Calculated properties

Within DFT (PBEsol), the (11-20) facet of rhombohedral Li2NbBiO6 (space group R-3) (5.3 Å film) is found to have an electron affinity (EA) of 5.8 eV.